Computed values

| formula | system | functional | shortest Ti-Ti distance within the cluster [Å] | shortest distance to a surface Ru atom [Å] | net Bader charge on the cluster [e] | net Hirshfeld spin moment on the cluster [μB] | adhesion energy against the free cluster frozen in this shape (positive if bound) [eV] |
|---|---|---|---|---|---|---|---|
| titanium cluster (n = 4) on a bare RuAl(110) substrate | most stable isomer lying flat on the surface | DFT-PBEsol | 3.04 | 2.14 | 2.79 | 0.0 | 19.37 |